Q: What does r²SCAN+SOC give for the (110) surface plane of Hf₂RuZn in P4/mmm (6.8 Å film) (remark: doubtful)?
A: The average DOS within approximately ±0.2 eV of the Fermi level is 0.685 states/eV per atom.

Q: What does r2SCAN meta-GGA give for the (010) surface of CoCu3 in C2/m (6.1 Å film)?
A: The average DOS within approximately ±0.2 eV of the Fermi level is 0.424 states/eV per atom, the electron spin polarization in an energy window around EF is -27.22 % and the maximum site-projected spin moment is 2.013 μB.

Q: What does BLYP give for the (101) surface of Mg5La4Y in P4/mmm (11.4 Å film)?
A: The average DOS within approximately ±0.2 eV of the Fermi level is 1.190 states/eV per atom.

Q: What does r²SCAN+SOC give for the (110) surface of V2Ir3Al in P4/mmm (7.9 Å film)?
A: The average DOS within approximately ±0.2 eV of the Fermi level is 0.957 states/eV per atom.

Task: estimate the rVV10 result for a two-dimensional (2D) nanosheet of TaMoS₄ in Pmma (2 layers).
Answer: average DOS within approximately ±0.2 eV of the Fermi level 0.499 states/eV per atom

Q: What does DFT (PBEsol) give for MnNiP in P4/nmm?
A: The average DOS within approximately ±0.2 eV of the Fermi level is 0.532 states/eV per atom, the electron spin polarization in an energy window around EF is -72.42 %, the shear modulus (VRH average) is 97.15 GPa, the Young's modulus (Voigt–Reuss–Hill average) is 252.8 GPa, the single-crystal elastic constant C11 is 305.1 GPa and the single-crystal elastic constant C12 is 168.1 GPa.

Q: What does r²SCAN+SOC give for the (110) surface plane of Zr₄Al in I4/m (9.9 Å film)?
A: The average DOS within approximately ±0.2 eV of the Fermi level is 1.265 states/eV per atom.

Q: What does HSE06 hybrid DFT give for the (110) surface plane of LaZnAl in C2/m (7.9 Å film)?
A: The average DOS within approximately ±0.2 eV of the Fermi level is 0.587 states/eV per atom.